Computed values

| Crystal | Space group | System | Method | Remark | Result |
|---|---|---|---|---|---|
| monoclinic InAl5As5Sb | Cm, No. 8 | neutral As-site vacancy (site 2 of 5), cell size N_atoms = 36 | r2SCAN | doubtful | total magnetization of the cell 0.500 μ_B; highest spin moment of any atom 0.062 μ_B |
| tetragonal Na5CuO2Te | P4/mmm, No. 123 | I substituting for Te, 1 out of 4 | r2SCAN+D3(BJ) | - | total magnetization of the cell 1 μ_B; highest spin moment of any atom 0.020 μ_B |
| ZnBi2F12 | - | neutral Bi-site vacancy in a sheet, cell size N_atoms = 30 | r2SCAN | - | total magnetization of the cell 1 μ_B; highest spin moment of any atom 0.610 μ_B |
| ZnSnSiO5 | Amm2 | neutral Zn vacancy (2-fold site), 48-atom cell | PBEsol | doubtful | total magnetization of the cell 2 μ_B; highest spin moment of any atom 0.257 μ_B |
| cubic Co3AuN | Pm-3m, No. 221 | neutral Co-site vacancy, cell size N_atoms = 35 | HSE06 | doubtful: the cells may be in different spin or electronic states, so their differences needn't come from the stated change | total magnetization of the cell 36.14 μ_B; highest spin moment of any atom 2.057 μ_B |
| La2TeH4 | R-3m | P substituting for Te, 14.3% P | LDA | doubtful | total magnetization of the cell 0.333 μ_B; highest spin moment of any atom 0.212 μ_B |
| rhombohedral Sr3NiPtO6 | R-3c, No. 167 | neutral Sr-site vacancy, cell size N_atoms = 44 | PBE0-1/3 | - | total magnetization of the cell 8 μ_B; highest spin moment of any atom 2.124 μ_B |
| tetragonal BaSr2GaO4F | I4/mcm, No. 140 | Ge substituting for Ga, 1 out of 4 | PBEsol | doubtful: the moment doesn't fit the electron count, so bands are partly filled on this k-mesh | total magnetization of the cell 0.889 μ_B; highest spin moment of any atom 0.131 μ_B |
| triclinic ReSi5N8 | P1, No. 1 | well-separated dopants | r2SCAN | - | total magnetization of the cell 2 μ_B; highest spin moment of any atom 0.492 μ_B |
| tetragonal Pd2OCl2 | I41/amd, No. 141 | neutral Pd-site vacancy, cell size N_atoms = 30 | PBEsol+SOC | doubtful: the moment doesn't fit the electron count, so bands are partly filled on this k-mesh | total magnetization of the cell 1.771 μ_B; highest spin moment of any atom 0.301 μ_B; max. abs. orbital moment on a single atom 0.029 μ_B |
| chalcopyrite AgAlTe2 | - | Rh substituting for Al, 1 out of 8 | r2SCAN+D3(BJ)-ATM | - | total magnetization of the cell 2 μ_B; highest spin moment of any atom 1.042 μ_B |
| monoclinic V5S8 | C2/m, No. 12 | Hf substituting for vanadium (site 1 of 3), 1 out of 10 | r2SCAN+D3(BJ) | - | total magnetization of the cell 17 μ_B; highest spin moment of any atom 1.976 μ_B |
| orthorhombic Cs2GeAs2 | Ibam, No. 72 | neutral Cs-site vacancy, cell size N_atoms = 30 | PBEsol | doubtful | total magnetization of the cell 0.483 μ_B; highest spin moment of any atom 0.048 μ_B |
| rhombohedral KScTl2I6 | R3, No. 146 | neutral Cu interstitial, cell size N_atoms = 30 | r2SCAN+D3(BJ)-ATM | - | total magnetization of the cell 1 μ_B; highest spin moment of any atom 0.298 μ_B |
| In2SSe2 | I41md | Ti substituting for In, 1 in 12 | PBEsol | - | total magnetization of the cell 0.928 μ_B; highest spin moment of any atom 0.497 μ_B |
| cubic LiScTl2F6 | Fm-3m, No. 225 | O substituting for F, 1 out of 18 | PBEsol | - | total magnetization of the cell 1 μ_B; highest spin moment of any atom 0.473 μ_B |
| monoclinic K2Li2ThS4 | C2/m, No. 12 | Ba substituting for K, 1 out of 8 | PBEsol | doubtful: the moment doesn't fit the electron count, so bands are partly filled on this k-mesh | total magnetization of the cell 0.556 μ_B; highest spin moment of any atom 0.089 μ_B |
| HfSnGe2O8 | C2/m | N substituting for O (next to 1 Ge, 1 Hf and 1 Sn), 1 in 24 | LDA | - | total magnetization of the cell 1 μ_B; highest spin moment of any atom 0.500 μ_B |
| B4P2AsSb | P-4m2 | neutral P interstitial, 32-atom cell | PBEsol | doubtful | total magnetization of the cell 0.334 μ_B; highest spin moment of any atom 0.040 μ_B |
| monoclinic V2O5 | Cc, No. 9 | neutral O-site vacancy (site 5 of 5), cell size N_atoms = 28 | r2SCAN | - | total magnetization of the cell 2 μ_B; highest spin moment of any atom 0.731 μ_B |
| monoclinic ordered Sc0.5Al0.5N | P2/m, No. 10 | Cd substituting for Al (site 2 of 2), 1 out of 6 | r2SCAN | doubtful: the moment doesn't fit the electron count, so bands are partly filled on this k-mesh | total magnetization of the cell 0.659 μ_B; highest spin moment of any atom 0.113 μ_B |
| rhombohedral NaRuF6 | R-3, No. 148 | Rh substituting for Ru, 1 out of 4 | r2SCAN | doubtful: it relaxed to a cell whose proportions differ from the given one's by over 8% | total magnetization of the cell 11 μ_B; highest spin moment of any atom 2.189 μ_B |
| NaYO2 | C2/c | neutral H interstitial, 32-atom cell | r2SCAN | - | total magnetization of the cell 1 μ_B; highest spin moment of any atom 0.132 μ_B |
| In2Si2O7 | C2/m | B substituting for Si, 1 in 8 | optB86b-vdW+U | - | total magnetization of the cell 0.999 μ_B; highest spin moment of any atom 0.527 μ_B |